First-principles data

## (110)-oriented LaScGa2 surface (Fm-3m, #225), t_film = 10.0 Å
PBEsol results
vacuum work function: 3.3 eV

## MgB2, (10-11)-oriented film, ca. 11 Å thick
LDA results
vacuum work function: 3.8 eV

## SrScSn (P4/nmm), (100) surface, 9.5 Å film
PBEsol results
vacuum work function: 3.2 eV

## Hf6CuZn5 (Immm), (001) surface, 20.7 Å film
mBEEF results
vacuum work function: 4.4 eV